DFT results

amorphous aluminum silicon scandium oxide (Al$_{0.45}$Si$_{0.41}$Sc$_{0.14}$O$_{1.705}$)
functional: r2SCAN meta-GGA
remark: a learned potential made the glass
formation energy: -3.097 eV per atom

amorphous titanium bismuth lanthanum tellurium oxide (Ti$_{0.29}$Bi$_{0.21}$La$_{0.19}$Te$_{0.31}$O$_{1.8}$)
functional: r2SCAN with HSE06's shift
remark: a learned potential made the glass
calculated band gap energy by the Tauc method: 3.82 eV
index of refraction (n) for 633 nm light: 2.209

amorphous Al50La50 oxide
functional: r2SCAN+rVV10
remark: a learned potential made the glass
gravimetric density: 5.029 g/cm3
E-modulus: 101 GPa
average number of nearest neighbors per cation: 5.62
average bond length d$_{avg}$: 2.226 angstrom
formation energy: -3.50 eV per atom

amorphous zinc indium silicon aluminum oxide (Zn$_{0.46}$In$_{0.31}$Si$_{0.14}$Al$_{0.09}$O$_{1.34}$)
functional: r2SCAN with HSE06's shift
remark: a learned potential made the glass
index of refraction (n) for 633 nm light: 1.918

amorphous silicon aluminum phosphorus oxide (Si$_{0.5}$Al$_{0.25}$P$_{0.25}$O$_2$)
functional: r2SCAN meta-GGA
remark: a learned potential made the glass
static dielectric constant: 4.50

amorphous Ta61Hf21Si18 oxide
functional: r2SCAN+rVV10
remark: a learned potential made the glass
gravimetric density: 7.000 g/cm3
E-modulus: 93.6 GPa
average number of nearest neighbors per cation: 5.41
average bond length d$_{avg}$: 1.937 angstrom
formation energy: -3.13 eV per atom

a-Se-Si-As (19 at.% Si and 15 at.% As, balance Se)
functional: r2SCAN with HSE06's shift
remark: a learned potential made the glass; this method failed a lab check: Tauc gap, between like materials
calculated band gap energy by the Tauc method: 1.92 eV

a-Co-Hf-B (12 at.% Hf and 5 at.% B, balance Co)
functional: r2SCAN meta-GGA
remark: a learned potential made the glass
gravimetric density: 9.943 g/cm3
mean coordination: 12.2
average bond length d$_{avg}$: 2.554 angstrom
formation energy: 0.00131 eV per atom

a-SiLaON (29.9 at.% Si, 4.9 at.% La, 61.3 at.% O and 3.9 at.% N)
functional: r2SCAN+rVV10
remark: a learned potential made the glass
gravimetric density: 2.912 g/cm3
E-modulus: 70.1 GPa
average number of nearest neighbors per cation: 4.31
average bond length d$_{avg}$: 1.807 angstrom
formation energy: -2.94 eV per atom

amorphous Si46Mg22Al17Zr15 oxide
functional: r2SCAN+rVV10
remark: a learned potential made the glass
gravimetric density: 3.085 g/cm3
E-modulus: 90.4 GPa
average number of nearest neighbors per cation: 4.56
average bond length d$_{avg}$: 1.845 angstrom
formation energy: -3.10 eV per atom

amorphous aluminum lanthanum silicon oxide (Al$_{0.66}$La$_{0.23}$Si$_{0.11}$O$_{1.555}$)
functional: r2SCAN meta-GGA
remark: a learned potential made the glass
formation energy: -3.256 eV per atom

amorphous Hf86Al14 oxynitride with 15% N
functional: r2SCAN+rVV10
remark: a learned potential made the glass
gravimetric density: 9.127 g/cm3
E-modulus: 164 GPa
average number of nearest neighbors per cation: 6.09
average bond length d$_{avg}$: 2.089 angstrom
formation energy: -3.34 eV per atom

a-Ge-Se-As (35 at.% Se and 29 at.% As, balance Ge)
functional: r2SCAN meta-GGA
remark: a learned potential made the glass
static dielectric constant: 14.3

a-Se-Ge-Sb (16 at.% Ge and 11 at.% Sb, balance Se)
functional: r2SCAN with HSE06's shift
remark: a learned potential made the glass; this method failed a lab check: Tauc gap, between like materials
calculated band gap energy by the Tauc method: 1.57 eV

a-Si-C-O (38 at.% C and 10 at.% O, balance Si, mass density 2.305 g cm⁻³)
functional: r2SCAN+rVV10
remark: a learned potential made the glass
E-modulus: 151 GPa
average bond length d$_{avg}$: 1.937 angstrom
formation energy: -0.142 eV per atom
mean normal stress (positive in compression): -8.6 GPa

amorphous zirconium titanium niobium oxide (Zr$_{0.44}$Ti$_{0.36}$Nb$_{0.2}$O$_{2.1}$)
functional: r2SCAN meta-GGA
remark: a learned potential made the glass
static dielectric constant: 24.5

amorphous Si-doped GeO$_2$ (22 cation % Si)
functional: r2SCAN meta-GGA
remark: a learned potential made the glass
static dielectric constant: 5.26

a-Se-Ge (6 at.% Ge, balance Se)
functional: r2SCAN+rVV10
remark: a learned potential made the glass
gravimetric density: 4.157 g/cm3
E-modulus: 11.3 GPa
mean coordination: 2.12
average bond length d$_{avg}$: 2.365 angstrom
formation energy: 0.0430 eV per atom

a-Te-Ge-Se (32 at.% Ge and 8 at.% Se, balance Te)
functional: r2SCAN with HSE06's shift
remark: a learned potential made the glass; this method failed a lab check: Tauc gap, between like materials
calculated band gap energy by the Tauc method: 0.607 eV

a-Sb$_3$Te$_7$
functional: r2SCAN+rVV10
remark: a learned potential made the glass
gravimetric density: 5.888 g/cm3
E-modulus: 20.9 GPa
mean coordination: 2.61
formation energy: 0.0226 eV per atom

amorphous B64N36 at 2.437 g/cm³
functional: r2SCAN+rVV10
remark: a learned potential made the glass
E-modulus: 277 GPa
mean coordination: 3.74
average bond length d$_{avg}$: 1.589 angstrom
formation energy: -0.532 eV per atom
mean normal stress (positive in compression): 0.078 GPa

amorphous aluminum calcium boron silicon oxide (Al$_{0.61}$Ca$_{0.17}$B$_{0.14}$Si$_{0.08}$O$_{1.455}$)
functional: r2SCAN meta-GGA
remark: a learned potential made the glass
static dielectric constant: 8.18

a-Al-Zr-O (cation ratio Al:Zr = 87:13)
functional: r2SCAN+rVV10
remark: a learned potential made the glass
gravimetric density: 3.573 g/cm3
E-modulus: 157 GPa
average number of nearest neighbors per cation: 4.87
average bond length d$_{avg}$: 1.869 angstrom
formation energy: -3.29 eV per atom

amorphous Si61H39 at 1.819 g/cm³
functional: r2SCAN with HSE06's shift
remark: a learned potential made the glass; this method failed a lab check: refractive index
index of refraction (n) for 633 nm light: 3.150